DFT results

bare RuAl(110), Si atom (in H4NSi3; bonded to H and N, and to 2 Ru and Al of the surface) of reacted trisilylamine (split into H4NSi3 (on Al and Ru) and 5 × H (on Ru)), coverage 1.00 per nm² by PBEsol ΔSCF on r²SCAN+rVV10 geometries (remark: its lab check passed, but had no case like this; other products may be lower) => binding energy Eb of the silicon 2p3/2 level with respect to the Fermi energy after calibration to one experimental line 99.42 eV
fcc Au Σ3 [11̄0] ATGB with (221̄)/(001) planes by PBEsol + Landauer transport (remark: the same calculation in r2SCAN missed its lab check) => AR 0.208 fΩ m², mean electron reflectivity seen from the (221̄) grain 15.6 %, mean electron reflectivity seen from the (001) grain 15.0 %, Landauer–Büttiker conductance per unit area 0.7353 ×10¹⁵ S/m²
clean (100)-oriented TiN surface, reaction Mo(NtBu)2(NMe2)2 → Mo(NtBu)2(NMe2)* + NMe2* (Mo(NtBu)2(NMe2)2 = bis(tert-butylimido)bis(dimethylamido)molybdenum) at a full inhibitor layer of acetylacetone (enol) (bound by Hacac → C5H7O2* + ½ H2; 3.4 per nm²), 1.78 nm² slab cell, gas phase at 10 Pa by transition-state theory on optB88-vdW//r²SCAN+rVV10 (remark: not checked against measurements; from a constrained structure, not a true saddle; with estimated vibrations) => log10 of the reactive sticking coefficient at 250 °C -42.8
cation–anion codoped Pca2₁ ZrO₂ (Ga on 12.5% of cation sites, F on 6.25% of anion sites), stress-free, Zr₂₈Ga₄O₆₀F₄ SQS supercell, one configuration by r²SCAN (remark: not checked against measurements) => a 5.320 Å, b-axis length 5.042 Å, cell parameter c 5.093 Å
reactant complex of the gas-phase reaction Ru(C2H5)Cp(CO) + Si(OOH)(OSiH3)3 → RuH(OOSi(OSiH3)3)(C2H5)Cp(CO), singlet; second reactant: a molecular model of a hydroperoxide; surface modeled: silica by r²SCAN-D4//ωB97X-D3(BJ) (remark: not checked against measurements) => H − H(separated reactants) at 298 K -47.9 kJ/mol
gas-phase reaction SiCl(CH3)3 + SiH3OH → Si(CH3)3(OSiH3) + HCl, second reactant: a molecular model of a lone silanol, in its smallest model; surface modeled: silica by CCSD(T)//ωB97X-D3(BJ) (remark: not checked against measurements) => activation enthalpy at 298 K relative to the separated reactants on the singlet surface 106.8 kJ/mol
adsorption structure of CHF₃ on bare, non-hydroxylated α-Al₂O₃(0001), intact molecule, surface coverage 0.73 nm^-2 by r²SCAN+rVV10 (remark: not checked against measurements) => binding energy to the surface (negative if bound) -0.84 eV
the reaction CH3CH(CH3)NCHCHNC(CH2)CH3* → CH3CH(CH3)NCHCHN* + CH3CCH2* on Ni/Si-terminated NiSi(111) by RPBE//rev-vdW-DF2 => reaction barrier measured from the adsorbed reactant 1.33 eV, apparent activation energy relative to the gas-phase reactant -0.79 eV
Co(CO)₃(NO) adsorbed on α-cristobalite SiO₂(101) with 2.4 × 10¹⁴ OSiMe3 and 2.4 × 10¹⁴ OH per cm², intact molecule, surface coverage 0.61 nm^-2 by rev-vdW-DF2//r²SCAN+rVV10 (remark: not checked against measurements; one of several forms of this termination) => binding energy to the surface (negative if bound) -0.41 eV
loss of one O atom from adsorbed CFO to the Cu(111) surface, leaving CF* and O* by harmonic transition-state theory on rev-vdW-DF2 (remark: this method missed its lab check on barriers) => log₁₀ of the forward rate constant kf (s⁻¹) at 200 °C -10.2, log₁₀ of the forward rate constant kf (s⁻¹) at 300 °C -6.3, log₁₀ of the forward rate constant kf (s⁻¹) at 400 °C -3.6, log10 of the reverse reaction rate per site in s⁻¹ at unit coverages and 300 °C 5.8
gas-phase dissociative electron attachment e⁻ + triaz → CH3CHNNNCH(CH3)2 + CH3⁻, parent molecule: the neutral radical of the 1,3-diisopropyltriazenido ligand by B2GP-PLYP-D3(BJ)//ωB97X-D3(BJ) (remark: not checked against measurements) => thermodynamic threshold energy at 0 K 1.02 eV
Si0.5Ge0.5(100)-(2×1), with one H on each dimer atom, etch step (*Ge)2(*SiH)GeH + F(g) → (*Ge)2(*SiH)Ge• + HF(g) (F• taking H), 1.22 nm² cell by HSE06-D3(BJ)//r²SCAN+rVV10 (remark: not checked against measurements; one random arrangement of the alloy) => reaction energy from separated reactants to separated products -2.79 eV, adsorbed product complex energy with respect to the isolated reactants -2.98 eV, desorption energy E_des of the volatile product 0.20 eV
LiPtGa₂ (Fm3̄m), structure optimized with r2SCAN by r²SCAN+SOC + Boltzmann transport with a constant relaxation time (remark: the same calculation in r2SCAN missed its lab check on Hall coefficients for a constant mean free path) => low-field Hall coefficient R0 at T = 295 K 1.81 ×10⁻¹⁰ m³/C
the reaction Si2H6* → 2 SiH3* on Rh(111) precovered with 4.0 Cl per nm², 1.01 nm² cell by harmonic transition-state theory on r²SCAN+rVV10//rev-vdW-DF2 (remark: the same calculation in rev-vdW-DF2 missed its lab check on clean surfaces' barriers; an adsorbed state may be short-lived; the path may rise further; only an estimate, as no saddle converged; the slab's lower magnetic state isn't used; further bonds break past the saddle) => log10 of the reverse reaction rate per site in s⁻¹ at unit coverages and 300 °C -21.3
Fe in place of Ti paired with a vacancy of O at the head-to-tail 90° domain wall on (101) in tetragonal PbTiO3, charge +1, defect at (0.5, 0.5, 0.5) and (0.5, 0.5, 0) of the non-polar parent's cell, one defect per 89 Å² of wall by LDA on r²SCAN+rVV10 geometries (remark: not checked against measurements; the periodic cell distorts the wall's potential step; uncorrected for its images' field, which can attract the wall) => binding energy of the defect to the domain wall, positive for attraction 0.193 eV, defect energy offset between the two domains, magnitude 0.235 eV
FSG dielectric (SiOF) with [F] = 7 at.% (Si₃₆F₈O₆₈), one NO molecule, in the ring of 11 Si and 11 O atoms forming one cell's bottleneck, centred 2.02 Å from the nearest atom of the undisturbed network, closest approach 2.61 Å (O to F) by r²SCAN+rVV10 (remark: not checked against measurements; the glass is a bond-switching model; the search can miss sites where the gas takes an electron or reacts) => activation energy of permeability (peak of the lowest-barrier path across the glass, gas-phase reference) 0.30 eV, activation energy for diffusion, from the most stable site to the top of the easiest path through the glass 0.63 eV, zero-point energy (ZPE) correction to the energy barrier for permeation 0.04 eV